First-principles data

We ran TM on Ge3S5Te (space group P3m1) (remark: doubtful: it includes the strain energy of another functional's geometry) and found that its energy of formation is -0.28 eV/atom.